At the DFT (r2SCAN) level, the (110) surface of intermetallic MgRhIn4 (I4/mcm) (remark: on the first side of (110), C next to Mg and Rh, H to Rh) shows a r2SCAN energy of CH4 fragments coadsorbed on neighboring sites of 0.58 eV.

At the r2SCAN+rVV10 level, GeNb2Te4 (P2_1/c) shows an E_form of -0.55 eV atom⁻¹.